When oxygen vacancy near the a-HfO₂/a-In₂O₃ interface (in the amorphous HfO₂, 5.4 Å away from interface 1) is calculated with HSE (remark: one site in one model; one charge is only metastable; the defect moves or rebonds away from this site; a lower structure may be missing; this method missed its lab check), the (+2/+1) charge transition level above the VBM of amorphous In₂O₃ is 5.26 eV and the (+2/0) charge transition level above the VBM of amorphous In₂O₃ is 4.11 eV.